compound	space group	system	method	remark	result
hexagonal Mo1 Pt1	P-6m2	-	DFT (PBEsol)	-	density of states within about 0.2 eV of the Fermi level 0.757 states/eV per atom; mean Fermi velocity 5.665 10⁵ m/s
Au4InAg	R3	+1% biaxial strain in the (0001) plane	AM05	-	density of states within about 0.2 eV of the Fermi level 0.308 states/eV per atom
TmNi2B2C	I4/mmm	+4.5% shear strain between [001] and [100]	DFT (PBE)	-	density of states within about 0.2 eV of the Fermi level 1.362 states/eV per atom; spin polarisation near the Fermi level -77.69 %; largest spin moment on one atom 1.422 μB; energy relative to the unstrained cell 4.229 meV/atom; shear stress 2.769 GPa
hexagonal Se4 Ta1 W1	P-6m2	+1.5% uniaxial deformation along [11-20]	TPSS	-	density of states within about 0.2 eV of the Fermi level 0.417 states/eV per atom
cubic F6 Nb1 Zr1	Fm-3m	in the unit cell of ZrVF6	PBE+U	-	density of states within about 0.2 eV of the Fermi level 1.027 states/eV per atom
tetragonal Ag1 In1	P4/mmm	-	DFT (PBE)	-	density of states within about 0.2 eV of the Fermi level 0.361 states/eV per atom; mean Fermi velocity 11.75 10⁵ m/s
FeIrNi2	Fm-3m	-	DFT (PBE)	doubtful: a missing or small moment may come from starting with too little spin, or none	density of states within about 0.2 eV of the Fermi level 1.458 states/eV per atom; mean Fermi velocity 2.969 10⁵ m/s
MgY2NiLi	Cmmm	-	optB86b-vdW	-	density of states within about 0.2 eV of the Fermi level 0.690 states/eV per atom
hexagonal C2 Cr1 Mo1	P63/mmc	+0.5% (0001) biaxial strain	DFT (PBEsol)	doubtful: the average over energy may be far from the value at the Fermi level itself, and can even change the other way	density of states within about 0.2 eV of the Fermi level 0.316 states/eV per atom
Zn2AsF	R3m	at 2 GPa	DFT (PBEsol)	doubtful	density of states within about 0.2 eV of the Fermi level 0.046 states/eV per atom
CoAg2Al3	P3m1	-1% uniaxial strain along [1-100]	DFT (PBE)	-	density of states within about 0.2 eV of the Fermi level 0.526 states/eV per atom; spin polarisation near the Fermi level -17.33 %; largest spin moment on one atom 0.541 μB; energy relative to the unstrained cell 0.367 meV/atom; uniaxial stress, positive in tension -0.779 GPa
rhombohedral zinc metal	R-3m	-	DFT (PBEsol)	-	density of states within about 0.2 eV of the Fermi level 0.314 states/eV per atom
trigonal ordered InP0.5Sb0.5	P3m1	-	DFT (PBE)	doubtful	density of states within about 0.2 eV of the Fermi level 0.048 states/eV per atom
Sn2PbSiGe4	Pm	-	r2SCAN+rVV10	-	density of states within about 0.2 eV of the Fermi level 0.058 states/eV per atom
MoWO5	Amm2	-	DFT (PBE)	-	density of states within about 0.2 eV of the Fermi level 0.328 states/eV per atom
tetragonal Al2 Ni1 Rh1	P4/mmm	+2.4% uniaxial deformation along [001]	DFT (PBEsol)	-	density of states within about 0.2 eV of the Fermi level 0.403 states/eV per atom; mean Fermi velocity 4.857 10⁵ m/s; energy relative to the unstrained cell 2.411 meV/atom; uniaxial stress, positive in tension 2.478 GPa
Hg2O	Pn-3m	-	DFT (r2SCAN)	-	density of states within about 0.2 eV of the Fermi level 0.292 states/eV per atom
tetragonal Al1 Au1 I6 K2	P4/mmm	2 GPa	WC	-	density of states within about 0.2 eV of the Fermi level 0.093 states/eV per atom
hexagonal B2 Pr1 Ru3	P6/mmm	-	DFT (PBEsol)	-	density of states within about 0.2 eV of the Fermi level 1.156 states/eV per atom; spin polarisation near the Fermi level 48.90 %; largest spin moment on one atom 1.609 μB
PbSi2CGe2	Imm2	on the lattice of SnSi2CGe2	vdW-DF-cx	-	density of states within about 0.2 eV of the Fermi level 0.276 states/eV per atom
rhombohedral Ga4 In1 P1 Sb4	R3m	+1% (10-10) biaxial strain	DFT (PBEsol)	-	density of states within about 0.2 eV of the Fermi level 0.074 states/eV per atom; energy relative to the unstrained cell 1.652 meV/atom; mean in-plane stress, positive in tension 0.991 GPa
rhombohedral Cr2 Mn4 V1 W1	R-3m	+2.25% (0001) biaxial strain	DFT (PBEsol)	-	density of states within about 0.2 eV of the Fermi level 1.385 states/eV per atom; energy relative to the unstrained cell 14.23 meV/atom; mean in-plane stress, positive in tension 8.806 GPa
antiperovskite La3InN	Pm-3m	at 1 GPa	DFT (LDA)	-	density of states within about 0.2 eV of the Fermi level 0.466 states/eV per atom
tetragonal Hf2 Rh1	I4/mcm	+2% (100) biaxial strain	DFT (LDA)	-	density of states within about 0.2 eV of the Fermi level 1.032 states/eV per atom